Pa4BaO10 in I4/mmm, no. 139 was studied in r2SCAN meta-GGA, where its calculated band gap with spin-orbit coupling equals 0.00 eV.